{"compound": "aqueous [SbCl(OH)3]⁻", "system": "seesaw, singlet", "method": "B3LYP-D4/C-PCM with no outer waters", "largest harmonic vibrational wave number ν̃ [cm⁻¹]": 3763}
{"compound": "[FeF(H2O)5]⁺ dissolved in water", "system": "octahedral, quintet", "method": "B3LYP-D4/C-PCM with no outer waters", "largest harmonic vibrational wave number ν̃ [cm⁻¹]": 3834}
{"compound": "[Ga(C6H4NO2)(H2O)4]²⁺ in aqueous solution", "system": "octahedral, singlet, ligand bound by 1 carboxyl O and 1 ring N; ligand, in any protonation state: picolinate", "method": "B3LYP-D4/C-PCM with no outer waters", "largest harmonic vibrational wave number ν̃ [cm⁻¹]": 3793}
{"compound": "aqueous-phase [Hf(CO3)(OH)2(H2O)3]", "system": "pentagonal bipyramidal, singlet, ligand bound by 2 O; ligand, in any protonation state: carbonate", "method": "B3LYP-D4/C-PCM with no outer waters", "largest harmonic vibrational wave number ν̃ [cm⁻¹]": 3864}